Calculated properties

Li2LaAlTe4 (space group No. 10) was studied in mTASK, where its calculated band gap equals 1.42 eV.
Ir3Au (space group No. 166) (+2% biaxial strain in the (0001) plane) was studied in HSE06 hybrid DFT, where its calculated band gap equals 0.00 eV.
Within DFT (PBEsol), Sr2YFeO6 (space group No. 225) (remark: not the ground state; doubtful: the gap is so narrow that the bands may be inverted) is found to have a mean electron effective mass of 0.75 m_e.
Within DFT (PBEsol), magnesium indium selenide (space group No. 121) (+1.6% biaxial strain in the (110) plane, other dimensions held) is found to have a lowest optical phonon at the zone centre (negative if imaginary) of 62.25 cm⁻¹.